| Crystal | Case | Method | Remark | Result |
|---|---|---|---|---|
| Rh_Al at the Σ5 (310)[001] STGB of CsCl-type RhAl | antisite coverage of 1 atom per 0.84 nm² | RPBE | not checked against measurements | ΔW_sep per antisite atom (Rice-Wang, negative for embrittlement), antisite atom in its lowest-energy site on either fracture surface -0.16 eV |
| W substituting for Si at the coincidence interface of tetragonal WSi2(110) with Si-terminated 3C-SiC(111) | one antisite atom per 0.71 nm², matched at 4:9 surface cells, rotated by 0.2°, SiC strained by -1.7% and -2.5% | r2SCAN | this method missed its lab check; an idealized interface, with no sites tried inside the SiC | Rice–Wang cohesion change ΔW_sep per antisite atom on the WSi₂ fracture surface (negative means embrittling, positive means strengthening) 0.03 eV; ΔW_sep per area (antisite on the WSi₂ fracture surface) 0.01 J m⁻² |
| W substituting for Si at the (112)[1-10] symmetric tilt grain boundary in C11b WSi2 | one antisite atom per 0.82 nm² | RPBE | not checked against measurements | Rice-Wang change in work of separation per antisite atom, with the antisite atom left at its as-cleaved site (negative = embrittling) 0.17 eV |
| Al substituting for Sc at the coincidence interface of Al3Sc(111) with Si-terminated 3C-SiC(111) | Γ = 1/1.16 nm⁻² (antisite atoms), 4:13 surface-cell registry, azimuthal rotation 13.9°, SiC strained 4.1% and 4.1% | r2SCAN | this method missed its lab check; an idealized interface, with no sites tried inside the SiC; the conductor would break within itself first | Rice–Wang cohesion change ΔW_sep per antisite atom on the Al₃Sc fracture surface (negative means embrittling, positive means strengthening) 0.38 eV; ΔW_sep per area (antisite on the Al₃Sc fracture surface) 0.05 J m⁻² |
| Si substituting for Ti at the coincidence interface of C54 TiSi2(001) with bcc Ta(110) | one antisite atom per 1.18 nm², matched at 6:15 surface cells, rotated by 10.7°, Ta strained by 1.6% and 0.2%, with a the shortest axis and c the longest | r2SCAN | this method missed its lab check; an idealized interface, with no sites tried inside the Ta; the conductor would break within itself first | Rice–Wang cohesion change ΔW_sep per antisite atom on the TiSi₂ fracture surface (negative means embrittling, positive means strengthening) -0.38 eV; ΔW_sep per area (antisite on the TiSi₂ fracture surface) -0.05 J m⁻² |
| Si substituting for Mo at the metastable form of the coincidence interface of tetragonal MoSi2(110) with O-terminated α-quartz SiO2(0001) | Γ = 1/1.59 nm⁻² (antisite atoms), 9:7 surface-cell registry, azimuthal rotation 19°, SiO₂ strained 4.4% and 4% | PBEsol | the same calculation in r2SCAN missed its lab check; an idealized interface, with no sites tried inside the SiO2; the partner has distorted; the clean interface may be only metastable; the conductor would break within itself first; the fracture surfaces are metastable; the bare oxygen-rich face may have a lower form | Rice–Wang cohesion change ΔW_sep per antisite atom on the MoSi₂ fracture surface (negative means embrittling, positive means strengthening) -0.12 eV |
| Si substituting for Co at the coincidence interface of B20 CoSi(001) with Ru(0001) | one antisite atom per 0.96 nm², matched at 5:15 surface cells, rotated by 11.6°, Ru strained by 2.5% and -1.4% | r2SCAN | this method missed its lab check; an idealized interface, with no sites tried inside the Ru; the host has moments that may be an artifact; the interface was relaxed in a higher electronic state; the conductor would break within itself first | Rice–Wang cohesion change ΔW_sep per antisite atom on the CoSi fracture surface (negative means embrittling, positive means strengthening) 0.23 eV; ΔW_sep per area (antisite on the CoSi fracture surface) 0.04 J m⁻² |
| substitutional Co on Si sites at the CoSi(001)/TiN(111) interface (B20 CoSi, N-terminated TiN) | Γ = 1/1.15 nm⁻² (antisite atoms), 6:15 surface-cell registry, azimuthal rotation 0°, TiN strained 1.5% and -2.4% | RPBE | the same calculation in r2SCAN missed its lab check; an idealized interface, with no sites tried inside the TiN; the host has moments that may be an artifact; the interface was relaxed in a higher electronic state | Rice–Wang cohesion change ΔW_sep per antisite atom on the TiN fracture surface (negative means embrittling, positive means strengthening) 1.02 eV |
| Co substituting for Si at the Σ5 (310)[001] symmetric tilt grain boundary in fluorite CoSi2 | one antisite atom per 0.89 nm² | r2SCAN | not checked against measurements; the host has moments that may be an artifact; the fracture surfaces are metastable | Rice-Wang change in work of separation per antisite atom, with the antisite atom left at its as-cleaved site (negative = embrittling) -0.33 eV; change in the work of separation per area (antisite atom left where the cleavage finds it) -0.06 J/m²; free-surface segregation energy from a substitutional site in bulk CoSi2 (negative if bound) (antisite atom left where the cleavage finds it) -1.49 eV |
| Al incorporated on an interfacial Sc lattice site in a commensurate Al₃Sc(111)/Ru(0001) heterostructure | one antisite atom per 0.87 nm², matched at 3:13 surface cells, rotated by 16.1°, Ru strained by 2.7% and 2.7% | r2SCAN | this method missed its lab check; an idealized interface, with no sites tried inside the Ru; the conductor would break within itself first | Rice-Wang change in the work of separation per antisite atom, antisite on the Ru fracture surface (negative if embrittling) 0.80 eV; change in the work of separation per area (antisite atom on the Ru fracture surface) 0.15 J/m² |